Calculated properties

When tetragonal (P42/nmc) ZrO₂:Gd,F with Gd at a cation-site fraction of 3.12% and F at an anion-site fraction of 1.56% (zero external stress, random alloy modelled by one Zr₃₁GdO₆₃F SQS) is calculated with HSE06 (remark: the same calculation in r2SCAN+rVV10 missed its lab check), the mean static permittivity (at fixed strain) is 56.1, the lowest principal static permittivity (at fixed strain) is 18.7, the middle principal static permittivity (at fixed strain) is 71.1 and the highest principal static permittivity (at fixed strain) is 78.5.
When layered hexagonal phase of ZnO with a beryllium cation fraction of 41.7%, constrained to stay flat (zero external stress, random alloy modelled by one Zn₂₈Be₂₀O₄₈ SQS) is calculated with HSE06 on r²SCAN+rVV10 geometries (remark: not checked against measurements), the energy relative to the wurtzite phase is 209.7 meV per formula unit.
We ran HSE06 on Cr on Ga's site in wurtzite GaN (P63mc) and found that its distance from the Cr atom to its nearest neighbour, N (charge +1) is 1.87 Å, its displacement of the Cr atom from the lattice site (charge +1) is 0.03 Å, its distance from the Cr atom to its nearest neighbour, N (charge 0) is 1.95 Å, its displacement of the Cr atom from the lattice site (charge 0) is 0.05 Å, its distance from the Cr atom to its nearest neighbour, N (charge -1) is 2.05 Å and its displacement of the Cr atom from the lattice site (charge -1) is 0.02 Å.
We ran scalar-relativistic r²SCAN on an isolated neutral Be–Pd atom pair (lowest-lying state found, unrestricted orbitals) and found that its net number of unpaired spins (1.5 Å apart) is 0.00 and its net number of unpaired spins (1.6 Å apart) is 0.00.
We ran transition-state theory on rev-vdW-DF2//r²SCAN+rVV10 on (cyclopentadienyl)tris(dimethylamido)hafnium adsorbed on a full inhibitor layer of pivalic acid (bound by tBuCOOH + OH* → C5H9O2* + H2O; 2.8 per nm²) on a-SiO₂ with an OH site density of 4.1 sites/nm² (1.45 nm² supercell, gas pressure 10 Pa) (remark: not checked against measurements; one patch of a glass that a learned potential made; the slab has a lower form; with estimated vibrations) and found that its log10 of the equilibrium fractional coverage by the intact molecule, ignoring reactions (250 °C) is -8.1.
When the gas-phase dissociation V(O)Me⁺ → VMe + O⁺ is calculated with ωB97M-V//ωB97X-D3(BJ) (remark: not checked against measurements), the dissociation energy at 0 K is 12.23 eV.
When the aqueous cleavage of the Si-N bond of Si(OH)3-NH2 (a cluster model of silicon nitride) by OH⁻ (3 further explicit waters, etchant at 1 mol/L, associative path) is calculated with LC-ωPBE-D3(BJ)/SMD//B3LYP-D4 (remark: this method missed its lab check), the Gibbs energy of the reactant complex relative to the separated reactants (25 °C) is 1.5 kJ/mol, the Gibbs energy of the first transition state relative to the separated reactants (Si-O forms, 25 °C) is 48.3 kJ/mol, the Gibbs energy of the first intermediate relative to the separated reactants (adduct, 25 °C) is 23.3 kJ/mol, the Gibbs energy of the second transition state relative to the separated reactants (H transfer, 25 °C) is 35.7 kJ/mol, the Gibbs energy of the second intermediate relative to the separated reactants (adduct, 25 °C) is 8.9 kJ/mol and the Gibbs energy of the third transition state relative to the separated reactants (H transfer, 25 °C) is 11.7 kJ/mol.
When adsorbed Sb atom (Sb_ad) on free-standing monolayer 1T-SnS₂ is calculated with r²SCAN+rVV10 (remark: a carrier spreads over the cell; such values missed their lab check), the transition level above valence band (0/-1) is 2.17 eV, the transition level below conduction band (0/-1) is -0.22 eV and the transition level relative to the vacuum level (0/-1) is -4.94 eV.
We ran r²SCAN on r²SCAN+rVV10 geometries on a freestanding (111) film of cubic-phase CeO₂ (fluorite, space group Fm-3m) with a thickness of 4 cation layers (clean surface) (remark: not checked against measurements) and found that its surface energy (mean of both faces) is 0.84 J/m², its energy relative to the bulk cubic (fluorite, Fm-3m) phase is 335.5 meV per cation and its magnitude of the difference between its faces' vacuum levels is 0.00 eV.
When the reaction RuO4 → RuO3* + O* at a full inhibitor layer of ethanethiol (bound by EtSH → C2H5S* + ½ H2; 5.0 per nm²) on TiN(100) (clean surface) (lateral cell area: 1.78 nm²) is calculated with r²SCAN+rVV10 (remark: not checked against measurements; other bonds change too; the inhibitors move aside, over an unknown barrier), the reaction energy (from the separated reactants to the adsorbed products) is -5.26 eV.
When a Ga atom (bonded to 4 O; 3.96 Å from the defect) at an O vacancy (charge 0; the missing O was bonded to 1 In, 1 Ga and 1 Zn; nearest metals Ga at 1.6 Å, Zn at 1.8 Å, In at 2.0 Å, Zn at 3.4 Å and Ga at 3.5 Å) in amorphous oxide with a metal composition of In:Ga:Zn = 1:2:1 is calculated with r2SCAN (remark: not checked against measurements; a learned potential made the glass; with the core hole its sign may differ), the initial-state Ga 1s binding-energy shift (relative to its element's mean in the defect-free film) is -0.14 eV and the initial-state Ga 1s binding-energy shift (relative to the same atom without the defect) is -0.03 eV.
When diffusion of interstitial Al in niobium mononitride (#187) is calculated with optB86b-vdW on r²SCAN geometries (remark: not checked against measurements), the migration barrier (within the (001) plane) is 2.97 eV, the upper bound on the migration barrier (in all three dimensions) is 3.88 eV and the solution energy at the highest saddle (against bulk Al) is 10.59 eV.
When the reaction WF5* + H2 → WHF4* + HF on amorphous Si3N4 with 4.3 NH2 and 4.3 NH per nm², carrying the product of N-H* + WF6 → N-WF5* + HF (1.16 nm² cell) is calculated with HSE06-D3(BJ)//r²SCAN+rVV10 with a ωB97M-V cluster correction (remark: not checked against measurements; its edge-sharing tetrahedra may be unusually reactive; one patch of a glass that a learned potential made; the precursor's own reaction is doubtful; the products lie above the transition state; the slab has a lower form), the transition-state energy (relative to the separated reactants) is 1.05 eV.
We ran optB88-vdW//rev-vdW-DF2 on CH₃CH on the (110) surface of tungsten (remark: the same calculation in rev-vdW-DF2 missed its lab check) and found that its formation energy (against CH4(g) and H2(g)) is 0.75 eV.
We ran PBEsol on rescaled r²SCAN geometries on a free-standing 2.32 nm thick (110) film of RhAl (Pm-3m) (11 atomic layers) (remark: not checked against measurements) and found that its excess energy over the bulk crystal (0 K) is 0.143 eV/atom and its excess energy per nominal surface area (0 K) is 2.02 J/m².
We ran HSE06 on r²SCAN geometries on an O atom (of a hydroxyl; neighbours Zn at 1.99 Å (which has 4 O), Zn at 2.04 Å (3 O), In at 2.40 Å (6 O); H at 0.995 Å; 1.0 Å from the defect) at interstitial H (charge -1; as a hydroxyl; nearest metals Zn at 2.4 Å, Zn at 2.4 Å, Zn at 2.5 Å, In at 2.8 Å and In at 2.9 Å) in amorphous oxide with a metal composition of In:Ga:Zn = 3:1:2 (remark: such values missed their lab check; a learned potential made the glass; metals trap two of the electrons, and in HSE06 such forms are almost never as stable as charge +1) and found that its quadrupole coupling C_Q of ¹⁷O is -4.28 MHz and its field-gradient asymmetry η is 0.34.
We ran binary-encounter-Bethe (BEB) theory on Hartree-Fock orbitals with an ωB97M-V threshold on gaseous BeH2 (name: beryllium dihydride) (remark: not checked against measurements) and found that its total electron-impact ionization cross section at 100 eV is 2.70 Å², its total electron-impact ionization cross section at 200 eV is 1.97 Å², its total electron-impact ionization cross section at 500 eV is 1.08 Å² and its total electron-impact ionization cross section at 1000 eV is 0.642 Å².
When a Zn atom (neighbours O at 1.84, 1.87 and 1.92 Å; nearest metal Zn at 2.89 Å; 2.66 Å from the defect) at an O vacancy (charge +2; the missing O was bonded to 3 In and 2 Zn; nearest metals In at 2.5 Å, In at 2.5 Å, Zn at 2.5 Å, In at 2.6 Å and Zn at 2.7 Å) in amorphous In-Zn mixed oxide with a molar In-to-Zn ratio of 1:5 is calculated with HSE06 ΔSCF on r²SCAN geometries (remark: not checked against measurements; a learned potential made the glass; without the cell's charged background, about 0.2 eV higher per unit of positive charge), the core-level Zn 2p binding-energy shift (relative to its element's mean in the defect-free film) is 0.70 eV.
When the reaction Si2H6(g) → Si2H5* + H* (dissociative adsorption) at two bonded surface atoms (bare Ge and bare Ge) on otherwise H-covered Ge(110) (1.36 nm² cell) is calculated with RPBE//r²SCAN+rVV10 (remark: not checked against measurements), the adsorption energy before reaction (negative if bound) is 0.24 eV and the reaction energy (from the separated reactants to the product) is -0.67 eV.
We ran PBEsol ΔSCF on r²SCAN+rVV10 geometries on a C atom (bonded to H, N and C) of intact adsorbed pyrrole on clean Si-Co-Si trilayer-terminated CoSi₂(111) (adsorbed at a surface density of 0.91 × 10¹⁴ per cm²) (remark: its lab check passed, but had no case like this) and found that its core-level C 1s binding energy (from the Fermi level, calibrated to one measured line) is 285.13 eV.
We ran HSE06 + a hydrogenic model with r²SCAN's band mass on a substitutional Ti impurity at the Zn site (Ti_Zn) in IGZO (#160) (remark: less sure for a partly filled d or f shell; the host's gap may be too narrow; this method missed its lab check) and found that its transition level above valence band (+2/+1) is 2.93 eV, its transition level below conduction band (+2/+1) is 0.11 eV, its transition level above valence band (+1/0) is 3.01 eV and its transition level below conduction band (+1/0) is 0.03 eV.
We ran B3LYP-D4/C-PCM on the sixth transition state in the aqueous cleavage of the Si-N bond of Si(NH2)3-N(SiH3)2 (a cluster model of silicon nitride) by acid hydrolysis with H3O⁺ (3 further explicit waters, etchant at 1 mol/L, associative path; at this point: Si-N breaks) and found that its Si-N distance (bond to the leaving group) is 2.546 Å and its magnitude of the imaginary frequency is 108 cm-1.
We ran RPBE//rev-vdW-DF2 on the reaction HfHN* → HfH* + N* on Hf/N-terminated HfN(100) (remark: the program warned about an electronic state; the saddle has no imaginary mode on a rigid slab) and found that its activation barrier from the adsorbed reactant is 2.86 eV.
We ran HSE06 on defect complex of an oxygen vacancy and an added sulfur atom near the a-HfO₂/a-In₃GaZn₂O₈ heterointerface (at a depth of 0.1 Å in amorphous HfO₂ from interface 1) (remark: one site in one model) and found that its net spin moment (charge state +2) is 0.00 μB, its length of the S atom's shortest bond, to O (charge state +2) is 1.67 Å and its intrinsic atomic orbital (IAO) charge of the S atom (charge state +2) is -0.12 e.
We ran r²SCAN+rVV10 on the band of the C-H stretch of CH2 bonded to C and three Ru (the lower in wavenumber of 2 such; one mode per cell) at the reacting site before the step Et* + H* → C2H6 (earlier: C2H6 dissociates at a bond to H) on pristine Ru(0001) (lateral cell size 1.0 nm²) and found that its mean length of the stretching bonds is 1.162 Å and its Cartesian force constant between the bond's two atoms (along the bond) is 15.8 eV/Å².
We ran r²SCAN+rVV10 on the reaction O-SiMe3* + Al2Me6 → O-Al2Me5* + SiMe4 (inhibitor's displacement; following O-H* + SiMe3(NMe2) → O-SiMe3* + HNMe2; the grafted Si is bonded to one O of the surface) on hydroxylated α-Al₂O₃(0001) surface (15.3 bridging OH nm⁻²) (1.37 nm² slab cell) and found that its zero-point correction to the adsorption energy before reaction is 0.00 eV.
We ran ωB97M-V/C-PCM//B3LYP-D4 on Hf–O bond cleavage in Hf(OH)₃-OHf(OH)₃ (a cluster model of HfO₂) by HF₂⁻ in aqueous solution (extra explicit H2O: 3, etchant: 1 mol/L, path: alternative to lowest found, mechanism: metal binds incoming group first) (remark: this method missed its lab check; the metal has fewer neighbors than in many solids, so may react far more easily than its film; the metal may hold too few waters; ωB97M-V's barriers on metals are below measured ones; forms with a further bridge, which can be much lower, were left out) and found that its Gibbs energy barrier at 25 °C (largest rise from the reactants or any minimum reached first) is 54.0 kJ/mol.
We ran ωB97M-V//ωB97X-D3(BJ) on the gas-phase dissociation SiMeEt → SiEt + CH3 (remark: not checked against measurements) and found that its bond dissociation energy at 0 K is 3.23 eV.
When a free-standing (001) film of 6 cation layers cut from polar orthorhombic (Pca21) HfO2 (polar axis c, with 1 × (Cl⁻ added on the positive face and H⁺ added on the negative face) per 26 Å² cell) is calculated with one-shot HSE06 on r²SCAN+rVV10 orbitals and geometries (remark: not checked against measurements; sensitive to the arrangement of H; the k-mesh can miss a band edge), the electron affinity (from the bulk band edge, polarization's positive face) is 1.76 eV and the electron affinity (from the bulk band edge, polarization's negative face) is 1.36 eV.
We ran ωB97X-D3(BJ) on gaseous AlMe(Me-amd) (name: (N,N'-dimethylacetamidinato)(methyl)aluminium) and found that its zero-point energy is 4.575 eV.
When Ca-Zr co-doped wurtzite AlN with 25% Ca and 25% Zr on the cation sites (zero external stress, random alloy modelled by one Al₂₄Ca₁₂Zr₁₂N₄₈ SQS) is calculated with r2SCAN, the longitudinal sound speed along c at open circuit is 7.19 km/s.
When the 96 O atoms in amorphous oxide with a metal composition of In:Ga:Zn = 4:2:3 (quenched sample no. 3, free of defects) is calculated with r2SCAN (remark: not checked against measurements; a learned potential made the glass), the mean initial-state O 1s binding-energy shift (of the 5 bonded to 3 In and 1 Ga, relative to the mean of all) is 0.13 eV, the mean initial-state O 1s binding-energy shift (of the 8 bonded to 3 In and 1 Zn, relative to the mean of all) is 0.01 eV, the mean initial-state O 1s binding-energy shift (of the 4 bonded to 4 In, relative to the mean of all) is 0.32 eV, the mean initial-state O 1s binding-energy shift (of the 4 bonded to 1 In and 2 Ga, relative to the mean of all) is 0.06 eV, the mean initial-state O 1s binding-energy shift (of the 3 bonded to 1 In, 2 Ga and 1 Zn, relative to the mean of all) is 0.47 eV and the mean initial-state O 1s binding-energy shift (of the 13 bonded to 1 In, 1 Ga and 1 Zn, relative to the mean of all) is -0.06 eV.